Calculated properties

Crystal & Space group & Method & Integrated intensity of the strongest infrared band [km/mol per formula unit] & Volume-normalised total infrared band strength [km/mol per Å³] & Strongest IR peak intensity normalized to the sum of all IR intensities [%] & Maximum zone-center phonon frequency without the nonanalytic correction [cm^-1] \\
\hline
orthorhombic LaInO3 & Pnma & r2SCAN & 718 & 59.09 & 17 & 611 \\